| formula | symmetry | case | theory | remark | result |
|---|---|---|---|---|---|
| tetragonal Al3Ru2 | I4/mmm | vacancy-mediated migration of Pd, initial configuration Pd on Al site plus V(Al), ground-state pair has Pd shifted to the Ru site | optB86b-vdW on r²SCAN geometries | not checked against measurements; an upper bound; activation energies built on it missed their lab check | migration barrier within the (001) plane 1.23 eV; upper bound on the migration barrier for three-dimensional diffusion 2.75 eV; maximum saddle-point energy of the dopant-moving jumps, with the lowest dopant–vacancy pair as zero 0.42 eV |
| reaction MoO2(acac)2* → MoO2(CH3C(O)CHC(CH2)O)(acac)* + H* on Mo(111) | - | acac: acetylacetonate | harmonic transition-state theory on rev-vdW-DF2 | this method missed its lab check on barriers | log10 of the forward rate constant in s⁻¹ at 200 °C 10.7; log10 of the forward rate constant in s⁻¹ at 300 °C 11.1; log10 of the forward rate constant in s⁻¹ at 400 °C 11.4; lg(k_rev/s⁻¹) at 300 °C, site-normalised, unit coverages -0.4; reactive sticking coefficient at 300 °C (log10) 0.0 |
| TiN(111), with a full layer of O in the places of the next N, and H on one O in three | - | surface O atom (bonded to 3 Ti, and to Hf of the adsorbate; 0.2 Å above the adsorbate-free surface's top heavy atom) beside reacted Hf(NMe2)4 (turned into C8H27HfN4 (with H3 from the slab, on O)), coverage 0.62 per nm² | r²SCAN ΔSCF on r²SCAN+rVV10 geometries | its lab check passed, but had no case like this; an idealized termination; other products may be lower; the hole is probably overscreened in this small cell | O 1s binding energy (referenced to the Fermi level, calibrated to one measured line) 531.38 eV |
| rearranged form of amorphous SiO2 with F | - | one impact of a neutral 5 eV Cl atom, incident along the normal, on a line that passes 0.56 Å from F 1.4 Å below the top and 0.92 Å from Si 2.3 Å below the top, slab at 0 K, depths below the host's highest atom, negative above it | r²SCAN molecular dynamics | the total energy wasn't well conserved; one trajectory, not a mean; a learned potential made the glass | slab KE at t = 1.3 fs 0.00 eV; slab KE at t = 13.3 fs 0.01 eV; slab KE at t = 25.5 fs 0.04 eV; slab KE at t = 36.1 fs 1.12 eV; slab KE at t = 44.8 fs 2.85 eV; slab KE at t = 82.2 fs 1.66 eV |
| fluorite calcium difluoride | - | La_Ca–O_F center, charge 0, C3v symmetry, local vibrational mode: the only one, mainly a stretch of La-O | r2SCAN | - | mode kinetic energy fraction on the defect O 0.77; squared amplitude of the normalized mass-weighted eigenvector on a La atom 2.18 Å from the defect O 0.04; angle between ⟨111⟩ and the displacement of the defect O atom 0 degrees |
| clean, distorted cubic TaN(100) surface | - | Ru atom (bonded to 4 O, and to N of the surface) of intact adsorbed RuO4, surface coverage 0.65 nm⁻² | r²SCAN ΔSCF on r²SCAN+rVV10 geometries | not checked against measurements; the thin slab distorts; the surface is metastable, as it has a lower form; partly dissociated, with a bond stretched by over 18%; may be in another magnetic state; the slab is probably too thin, so it may be 0.4 eV off; a bond of the surface opens; less sure for a transition metal in a compound | E_B(Ru 3d5/2) + Φ(adsorbate-free surface) − E_B(Ru 3d5/2 of Ru bonded to 4 O in gas-phase RuO4) -12.78 eV; Ru 3d5/2 binding-energy shift excluding final-state relaxation, with the pre-adsorption surface work function added (reference: Ru bonded to 4 O in gas-phase RuO4) -8.58 eV; final-state (FS) term of the Ru 3d5/2 CLS (ref. Ru bound to 4 O in RuO4 gas, adsorbate-free surface WF added) -4.20 eV |
| Cl-terminated Si0.5Ge0.5(100)-(2×1) (one Cl per dimer atom) | - | one impact of a neutral 50 eV Ar atom, θ = 0°, impact point 0.1 Å from the uppermost Si atom, impact parameter 0.64 Å to an Cl at +1.9 Å and 0.10 Å to an Si at 0 Å relative to the top, T_s = 0 K | r²SCAN molecular dynamics | not checked against measurements; the slab is thin for this impact; one trajectory, not a mean | E_kin(reflected Ar) 1.40 eV; scattered Ar energy normalized to its incident energy 2.8 %; exit angle of the scattered Ar from the surface normal 33 degrees; angular deflection of the scattered argon from its initial direction 147 degrees |
| MgZnO2 (Pmc21) with 3.12% of the O sites occupied by Cl (1.3×10²¹ cm⁻³) | - | ordered alloy, periodic array of neutral dopants, site beside 2 Mg and 2 Zn, at the undoped r2SCAN lattice, site symmetry m, no spin-orbit coupling | TASK on r²SCAN geometries | the same calculation in HSE06 missed its lab check; another form is close in energy, and other methods may prefer it | rigid-band optical effective mass of the undoped host along the a axis at the same electron density 0.502 m0; electron optical effective mass along b from the rigid bands of the pristine host at equal carrier density 0.531 m0; c-axis electron conductivity mass of the pristine host under equivalent rigid-band n-type doping 0.513 m0 |
| GaN (gallium mononitride) | - | Fe_Ga–Be_i center, charge +1, spin 2, about Cs symmetry, nucleus: N with 1 Be at 1.65 Å, 3 Ga at 1.98 to 2.03 Å and 1 Fe at 2.19 Å, 2.19 Å from the atom with the most spin, mean of 2 alike | r²SCAN on HSE06 geometries | in a test radical the isotropic part was over 25% off the all-electron value | isotropic hyperfine parameter A_iso of ¹⁴N 5.08 MHz; ¹⁴N anisotropic hyperfine constant b (A∥ = a + 2b) 0.85 MHz |
| elementary step CHCCH(O)CHCCH* + * → CHCCHCH(O)CC* + H* on Rh(100) | - | - | harmonic transition-state theory on r²SCAN+rVV10//rev-vdW-DF2 | the same calculation in rev-vdW-DF2 missed its lab check on barriers | log10 of the forward rate constant in s⁻¹ at 200 °C 5.2; log10 of the forward rate constant in s⁻¹ at 300 °C 6.7; log10 of the forward rate constant in s⁻¹ at 400 °C 7.7; lg(k_rev/s⁻¹) at 300 °C, site-normalised, unit coverages 6.4 |
| fluorinated monoclinic HfO2(-111), with 18.3 F per nm² | - | one impact of a neutral 50 eV Ar atom, incident along the normal, aimed at a point 0.1 Å from the highest atom, which is F, on a line that passes 0.08 Å from F 1.8 Å above the top and 0.69 Å from Hf at the top, slab at 0 K | RPBE on r²SCAN geometries | not checked against measurements; one trajectory, not a mean | energy of the relaxed post-impact slab and all outgoing species at rest, relative to the initial slab plus the isolated projectile 7.30 eV |
| hydroxylated α-Al2O3(0001) surface with 5.1 terminal and 5.1 bridging OH groups per nm² | - | band of the bend of OH bonded to three Al (mixed with the antisymmetric Al-O stretch of OH bonded to three Al; the lower in wavenumber of 2 such; 7 modes per cell), 1.4 nm² surface cell | r²SCAN+rVV10 | such values missed their lab check in r2SCAN+rVV10 | harmonic wave number of the lowest-energy mode in the band 695 cm-1; maximum harmonic wavenumber among the band's modes 744 cm-1 |